Computed values

| formula | space group | theory | mean altermagnetic band splitting calculated with PBE [eV] | max. AM spin splitting (DFT-PBE) [eV] | PBE current spin polarization along the optimal direction [%] | largest PBE site magnetic moment [Bohr magnetons] |
|---|---|---|---|---|---|---|
| VCo$_{2}$Ga$_{5}$ | #84 | PBE, unrelaxed | 0.073 | 0.50 | 26 | 1.68 |
| FeRuO$_{4}$ | #109 | PBE, unrelaxed | 0.101 | 0.65 | 41 | 3.03 |
| α-NiS | #194 | PBE, unrelaxed | 0.090 | 0.51 | 0.0 | 0.54 |
| Fe$_{2}$SiO$_{4}$F | #15 | PBE, unrelaxed | 0.139 | 0.67 | 97 | 3.61 |